Compound; System; Theory; Remark; Result
a shorted capacitor of tetragonal (P4mm) KNbO3 (001) between Pt(001) electrodes; 17 cation planes thick, ending in NbO2, fcc Pt strained to fit the film, abrupt single-domain model, planes counted from the interface that the polarization points away from; r2SCAN+rVV10; not checked against measurements; "out-of-plane polar shift between the cation and anion sublattices at cation layer 7 0.13 Å; out-of-plane polar shift between the cation and anion sublattices at cation layer 8 0.08 Å; out-of-plane polar shift between the cation and anion sublattices at cation layer 9 0.13 Å; out-of-plane polar shift between the cation and anion sublattices at cation layer 10 0.07 Å; out-of-plane polar shift between the cation and anion sublattices at cation layer 11 0.12 Å; out-of-plane polar shift between the cation and anion sublattices at cation layer 12 0.07 Å"
short-circuited SrVO₃(001)/wurtzite AlN(0001)/SrVO₃(001) capacitor with VO₂-terminated electrodes; 8 cation planes thick, cubic perovskite SrVO3 strained to fit the film, abrupt single-domain model, planes counted from the interface that the polarization points away from; r2SCAN+rVV10; "not checked against measurements; an electrode reconstructed"; "out-of-plane polar shift between the cation and anion sublattices at cation layer 7 0.56 Å; out-of-plane polar shift between the cation and anion sublattices at cation layer 8 0.55 Å"
wurtzite-phase AlN (0001) layer between two grounded Co-terminated CoAl (001) contacts; 8 cation planes thick, CsCl-type CoAl strained to fit the film, abrupt single-domain model, planes counted from the interface that the polarization points away from; r2SCAN+rVV10; not checked against measurements; "out-of-plane polar shift between the cation and anion sublattices at cation layer 7 0.58 Å; out-of-plane polar shift between the cation and anion sublattices at cation layer 8 0.61 Å"
short-circuited capacitor of tetragonal P4mm PbTiO₃(001) with Rh-terminated RhAl(001) electrodes; 17 cation planes thick, ending in PbO, CsCl-type RhAl strained to fit the film, abrupt single-domain model, planes counted from the interface that the polarization points away from; r2SCAN+rVV10; "not checked against measurements; the electrode is strained by up to 7.8%"; "out-of-plane polar shift between the cation and anion sublattices at cation layer 7 0.45 Å; out-of-plane polar shift between the cation and anion sublattices at cation layer 8 0.33 Å; out-of-plane polar shift between the cation and anion sublattices at cation layer 9 0.45 Å; out-of-plane polar shift between the cation and anion sublattices at cation layer 10 0.33 Å; out-of-plane polar shift between the cation and anion sublattices at cation layer 11 0.45 Å; out-of-plane polar shift between the cation and anion sublattices at cation layer 12 0.33 Å"
short-circuited Ir(110)/wurtzite Al₀.₆₇Sc₀.₃₃N(0001)/Ir(110) capacitor; 8 cation planes thick, ordered alloy with zigzag chains of the rarer cation, fcc Ir strained to fit the film, abrupt single-domain model, planes counted from the interface that the polarization points away from; r2SCAN+rVV10; not checked against measurements; "out-of-plane polar shift between the cation and anion sublattices at cation layer 7 0.47 Å; out-of-plane polar shift between the cation and anion sublattices at cation layer 8 0.52 Å"
tetragonal PbTiO₃(001) thin film (space group P4mm) with platinum (001) top and bottom electrodes shorted together; 21 cation planes thick, ending in TiO2, fcc Pt strained to fit the film, abrupt single-domain model, planes counted from the interface that the polarization points away from; r2SCAN+rVV10; not checked against measurements; "out-of-plane polar shift between the cation and anion sublattices at cation layer 7 0.32 Å; out-of-plane polar shift between the cation and anion sublattices at cation layer 8 0.44 Å; out-of-plane polar shift between the cation and anion sublattices at cation layer 9 0.32 Å; out-of-plane polar shift between the cation and anion sublattices at cation layer 10 0.44 Å; out-of-plane polar shift between the cation and anion sublattices at cation layer 11 0.33 Å; out-of-plane polar shift between the cation and anion sublattices at cation layer 12 0.44 Å"
a shorted capacitor of wurtzite Al0.75Sc0.25N (0001) between Si-ended CoSi2(111) electrodes; 8 cation planes thick, ordered alloy with zigzag chains of the rarer cation, fluorite-type CoSi2 strained to fit the film, abrupt single-domain model, planes counted from the interface that the polarization points away from; r2SCAN+rVV10; "not checked against measurements; an electrode reconstructed"; "out-of-plane polar shift between the cation and anion sublattices at cation layer 7 0.56 Å; out-of-plane polar shift between the cation and anion sublattices at cation layer 8 0.61 Å"
short-circuited Pt(111)/wurtzite Al₀.₆₇Sc₀.₃₃N(0001)/Pt(111) capacitor; 8 cation planes thick, ordered alloy with zigzag chains of the rarer cation, fcc Pt strained to fit the film, single domain, with 1 N added for each outermost cation at its top interface, polarized toward the top interface, planes counted from the interface that the polarization points away from; r2SCAN+rVV10; not checked against measurements; "out-of-plane polar shift between the cation and anion sublattices at cation layer 7 0.50 Å; out-of-plane polar shift between the cation and anion sublattices at cation layer 8 0.52 Å"